Computed values

Within r²SCAN on HSE06 geometries, the Hg_Ge defect in Ge (at the measured lattice, charge 0, spin 1, about C3v symmetry, nucleus: Ge with 4 Ge at 2.43 to 2.46 Å, 3.99 Å from the atom with the most spin, mean of 3 alike) (remark: the ground state is unsure; probably depends on the cell's size; sensitive to the k-mesh; the isotropic part lacks core polarization) is found to have an isotropic ⁷³Ge hyperfine coupling a of -1.28 MHz and an axial ⁷³Ge hyperfine coupling b (A∥ = a + 2b) of -0.48 MHz.
The W_Ge defect in tetragonal GeO₂ (charge +1, spin 1/2, about D2h symmetry, nucleus: Ge with 6 O at 1.87 to 1.94 Å, 3.47 Å from the atom with the most spin, mean of 4 alike) was studied in PBEsol on HSE06 geometries (remark: the isotropic part lacks core polarization), where its isotropic ⁷³Ge hyperfine coupling a equals -14.1 MHz and its axial ⁷³Ge hyperfine coupling b (A∥ = a + 2b) equals -0.43 MHz.
Cr on Si's site in zinc-blende SiGe (space group F-43m) (an ordered alloy, charge 0, spin 1, about Td symmetry, nucleus: Ge with 3 Si at 2.39 Å and 1 Cr at 2.48 Å, 2.48 Å from the atom with the most spin, mean of 4 alike) was studied in DD-PBE0 on HSE06 geometries (remark: may be spin-contaminated; the isotropic part lacks core polarization), where its isotropic ⁷³Ge hyperfine coupling a equals 27.6 MHz and its axial ⁷³Ge hyperfine coupling b (A∥ = a + 2b) equals 3.91 MHz.